According to LDA, GeSc₂S₄ (space group I4̄m2) has a formation energy of -1.5 eV per atom. According to PET-OMat-S (machine-learned potential), BeSnAs₂ (space group R3m) has a formation energy of -0.1 eV per atom. At the SevenNet-l3i5 (machine-learned potential) level, Fe2SeTe (space group P-6m2) shows a formation energy of -0.1 eV per atom. According to PET-MAD-S 1.6 (machine-learned potential), TiP (space group P63/mmc) has a formation energy of -1.3 eV per atom. Measurements on it find a formation enthalpy of -283 kJ/mol (hexagonal, 298 K).